Computed values

With N12-SX, we obtain for tetragonal PtPd<sub>4</sub>Mg<sub>5</sub> in P4/mmm, #123 (under +3.38% shear between [100] and [001]) a theoretical band gap of 0.00 eV.

Calculations on NaLi3Au4Br8 in R-3m with hybrid DFT (HSE06) yield a theoretical band gap of 3.98 eV.

Calculations on trigonal AlGa<sub>3</sub>TeSe<sub>3</sub> in P3m1, #156 (+1.5% biaxial strain parallel to (0001)) with HSE06+D3 yield a theoretical band gap of 1.08 eV.

With HSE06+D3(BJ), we obtain for Sb3AsS6 in P21/m a theoretical band gap of 0.74 eV.

With DSH, we obtain for rhombohedral Zn<sub>2</sub>Cd<sub>2</sub>STe<sub>3</sub> in R3m, #160 (keeping the Mg<sub>2</sub>Zn<sub>2</sub>STe<sub>3</sub> lattice) a theoretical band gap of 1.35 eV.

With AM05, we obtain for orthorhombic AlPdZr in Imma, #74 a theoretical band gap of 0.00 eV.

With DFT-LDA, we obtain for cubic LuAgRb<sub>2</sub>F<sub>6</sub> in Fm-3m, #225 a theoretical band gap of 2.48 eV.

Calculations on NbCo3NiAg in Cm (Cm order with 42% unlike pairs) with hybrid DFT (HSE06) yield a theoretical band gap of 0.00 eV.

With HSE12s, we obtain for triclinic Zn<sub>2</sub>HgMgTeSe<sub>3</sub> in P1, #1 a theoretical band gap of 1.83 eV.

Calculations on In2Ga4Te5Se in Cm (+3% biaxial strain in the (010) plane, other dimensions held) with HSE06+D3 yield a theoretical band gap of 1.55 eV.

With hybrid DFT (HSE06), we obtain for tetragonal Al<sub>2</sub>Ga<sub>3</sub>As<sub>5</sub> in I-4m2, #119 (+2% biaxial strain parallel to (001)) (remark: doubtful: the k-mesh, or the interpolation on it, may be too coarse) a theoretical band gap of 1.51 eV. In experiments on Al0.40Ga0.60As (alloy, F-43m), the band gap is 1.92 eV (film, 296 K, band-edge photoluminescence peak energy, composition by AES).

Calculations on Ag2InGaO4 in P312 with M06-HF yield a theoretical band gap of 9.53 eV.

With SCAN, we obtain for rhombohedral Al<sub>6</sub>PAs<sub>5</sub> in R3, #146 (keeping the Ga<sub>6</sub>PAs<sub>5</sub> lattice) a theoretical band gap of 2.09 eV.

Calculations on trigonal AlGa<sub>7</sub>TeSe<sub>7</sub> in P3m1, #156 (+1% [1-100] uniaxial strain) with DD-RSH-CAM yield a theoretical band gap of 1.69 eV.

Calculations on AgNbS3 in P21/m with DFT-LDA yield a theoretical band gap of 0.00 eV.

Calculations on hexagonal delafossite CuYO<sub>2</sub> (-1.5% biaxial strain parallel to (0001)) with GW (G0W0@r2SCAN) yield a theoretical band gap of 3.65 eV. Experiment gives unstrained CuYO2 (phase not stated) an optical gap of 3.5 eV.

With MS0, we obtain for tetragonal Ni<sub>6</sub>TiSi in P4/mmm, #123 (keeping the VNi<sub>6</sub>Si lattice) a theoretical band gap of 0.00 eV.

With SCAN, we obtain for tetragonal Ba<sub>2</sub>SeH<sub>2</sub> in I4/mmm, #139 (-1.6% [100] uniaxial strain) a theoretical band gap of 2.32 eV.

Calculations on Hf2SiPTe2 in P-4m2, tetragonal with HSEsol yield a theoretical band gap of 0.00 eV.

With hybrid DFT (HSE06), we obtain for rh-In<sub>2</sub>O<sub>3</sub> (under +2.25% shear between [1-100] and [11-20]) a theoretical band gap of 2.74 eV. When unstrained In2O3 (corundum type, R-3c) is measured, the band gap is 3.0 eV (approximate).

With DFT (PBEsol), we obtain for Y4Zn4AlPb in P4/m (-0.8% biaxial strain in the (100) plane) a theoretical band gap of 0.00 eV.

Calculations on Ge6SnSi3C6 in Pm (+2% biaxial strain in the (001) plane, other dimensions held) with r2SCAN0 yield a theoretical band gap of 1.52 eV.

Calculations on CdZn4Se4Te in R3m (+2% biaxial strain in the (0001) plane, other dimensions held) with BEEF-vdW yield a theoretical band gap of 0.00 eV.

With DFT (PBEsol), we obtain for Pb3SnSeSTe2 in Pm (Pm order with 40% unlike pairs) a theoretical band gap of 0.23 eV.